Within GGA-PBEsol, Ba2SrTi3O9 (space group Cmmm) (+1.6% uniaxial strain along [100], other dimensions held) (remark: doubtful: the result may have an error that comes from the set-up or the analysis) is found to have a mean electron mass of 0.57 electron masses.
Mg2PBr (space group No. 166) was studied in GGA-PBE, where its mean electron mass equals 0.31 electron masses.
Sc2GaAlO6 (space group No. 146) was studied in GGA-PBEsol, where its mean electron mass equals 2.67 electron masses.
Rb2PtS2 (space group Immm) (-1.2% uniaxial strain along [100]) was studied in r2SCAN meta-GGA, where its mean electron mass equals 0.72 electron masses.
ZnSiO3 (space group No. 72) was studied in GGA-PBEsol, where its mean electron mass equals 0.46 electron masses.
GaAl3As4 (space group No. 9) was studied in TPSS (remark: doubtful), where its mean electron mass equals 0.33 electron masses.
Pb2ZrTiO6 (space group Pmm2) (+0.8% biaxial strain in the (001) plane) was studied in GGA-PBEsol (remark: doubtful), where its mean electron mass equals 0.99 electron masses.
Within GGA-PBE, a sheet of InAl2GaSe6 (+3.6% biaxial strain in its plane) is found to have a mean electron mass of 0.20 electron masses.